Computed values

alpha-quartz SiO2 [P3221], (0001) surface, 7.3 Å film by DFT (r2SCAN) -> ionization potential 8.85 eV; vs measured: SiO2 (amorphous): ionisation energy 9.4 eV
Bi3SbSe2Te4 [#6], 2D sheet, 2 layers by HSE06@PBE -> calculated minimum direct band gap 0.797 eV
MgPbO2 [#99], 2D sheet, 1 layer by DFT (LDA) (remark: doubtful) -> ionization potential 5.05 eV
lithium indium oxide [#166] by DFT (LDA) -> m_e* 0.33 mₑ
CoAgCu [P3m1], (11-20) surface, 4.0 Å film by MACE-MPA-0 (machine-learned potential) (remark: not the ground state) -> E_surf 1.25 J m-2
HfMoC2 [#164], substitutional zirconium on the hafnium site (Zr_{Hf}), 1 in 9 by DFT-PBE -> density of states within about 0.4 eV of the Fermi energy 0.417 states/eV per atom
GaAlO3 [R3c], (11-20) surface, 7.3 Å film by RPBE -> ionization potential 6.86 eV
TaNbAsP [#7] by DFT (r2SCAN) -> length of lattice vector a 4.796 Å, b-axis lattice constant 4.803 Å, c 6.261 Å, density ρ 9.468 g/cc, average distance from each atom to its closest neighbor 2.560 Å, conventional-cell β 112.5 °
InGaSe2 [#6], 2D sheet, 2 layers by PET-OMat-S+D3(BJ) (machine-learned potential) -> cleavage energy 0.32 J m-2
rock-salt potassium fluoride by DFT-PBEsol -> length of lattice vector a 5.300 Å, density ρ 2.592 g/cc, average distance from each atom to its closest neighbor 2.650 Å, minimum nearest-neighbour distance 2.650 Å; vs measured: a = 5.34 Å (rock-salt, powder X-ray diffraction), density 2.48 g/cm³ (NaCl type, 293 K)
Co2NiCu2 [Immm], (001) surface, 12.4 Å film by DFT-PBEsol -> density of states within about 0.2 eV of the Fermi energy 1.246 states/eV per atom, spin polarization near the Fermi level -66.84 %, maximum atom-resolved spin moment 1.854 Bohr magnetons
InGa2Al2As5 [R3m], (11-20) surface, 8.1 Å film by DFT (LDA) (remark: doubtful: it includes the strain energy of another functional's geometry) -> E_surf 0.76 J m-2
Zn3Tl3AlGa2O12 [#8] by MACE-MPA-0+D3(BJ) (machine-learned potential) -> bulk modulus K 148 GPa
NbWS4 [#187], neutral hydrogen in an interstitial position (H_{i}), 24-atom cell, from the pure elements by PET-MAD-S 1.6 (machine-learned potential) (remark: doubtful: it includes the strain energy of another functional's geometry) -> ΔE_f -0.11 eV
SnGeO4 [Cmmm] by DFT (LDA) -> calculated width of the largest electronic gap close to E_F 0.675 eV, calculated gap between the highest occupied and lowest unoccupied levels 0.675 eV
Li2AgIn2 [#160] by DFT (r2SCAN) -> density of states within about 0.4 eV of the Fermi energy 0.208 states/eV per atom
HfPdSi [#62] by MACE-MPA-0 (machine-learned potential) -> E_form -0.96 eV atom⁻¹
bulk Janus 3R-MoSSe, 2D sheet, 1 layer by DFT (LDA) (remark: doubtful: it includes the strain energy of another functional's geometry) -> E_form -0.88 eV atom⁻¹
WTeS [C2/m], sheet, 1 layer by DFT (r2SCAN) -> hole eff. mass (directional harmonic avg.) 1.825 mₑ
Rb2SnO2 [#19], (100) surface, 11.8 Å film by r2SCAN+D3(BJ) -> ionization potential 3.09 eV
Mg2CdO3 [#139], (110) surface, 8.9 Å film by PBE0@PBE -> calculated minimum direct band gap 4.407 eV
GeTiO3 [#148] by rev-vdW-DF2 -> cell volume per atom 14.1 Å³/atom
TiIrSi2 [#26], (010) surface, 14.0 Å film by DFT-PBE -> density of states within about 0.2 eV of the Fermi energy 0.642 states/eV per atom
In3Ga3Se2Te4 [#8], 2D sheet, 1 layer by PBE+D3(BJ) (remark: doubtful) -> ionization potential 5.22 eV
α-tungsten monoboride [#141], (110) surface, 5.5 Å film by DFT-PBE -> work function φ 4.62 eV
zirconium silicate [#141], (110) surface, 9.4 Å film by r2SCAN+rVV10 -> ionization potential 8.15 eV
InGaN2 [#31], (100) surface, 8.5 Å film by DFT-PBE -> E_surf 1.24 J m-2
titanium monosilicide, film, in (100) orientation,, about 11 Å thick by LDA (VWN) (remark: doubtful) -> density of states within about 0.2 eV of the Fermi energy 0.649 states/eV per atom
Au2AgSn [#187], (11-20) surface, 8.4 Å film by DFT-PBEsol -> average distance from each atom to its closest neighbor 2.728 Å, extent of the slab's atomic coordinates along the surface normal 7.350 Å, minimum nearest-neighbour distance 2.700 Å
MgCdZnO3 [#156] by DFT-PBE -> calculated band gap E_g 0.54 eV
VGeO4 [#65] by MACE-MPA-0 (machine-learned potential) -> minimum optical phonon frequency ω_min at the Γ point (imaginary modes negative) 151.5 cm-1
Ca2PbF6 [#164], (10-10) surface, 13.9 Å film by DFT-PBE -> calculated band gap E_g 4.79 eV